Simulation summary

r²SCAN gives a thin (0001)-oriented layer of Co3Fe2 (approximately 8 Å thick, {111} in cubic notation, with palladium replacing the outermost cobalt) a net magnetization of 2.00 μB/atom.
HSE06 predicts that Al3Mn (space group No. 136) has a net magnetization of 0.25 μB/atom.